Calculated properties

Formula & Case & Functional & Remark & (0/-2) charge transition level above the VBM of 4H-SiC [eV] \\
\hline
Si vacancy near the interface of SiO2 on the polar faces of 4H-SiC (model 3) & 0.6 Å into 4H-SiC from interface 1, the Si face (0001) against SiO2, site bonded to 3 C + 1 O & TASK & one site in one model; the defect moves or rebonds away from this site; includes a wider rearrangement of the stack; the same calculation in HSE06 missed its lab check & 1.60 \\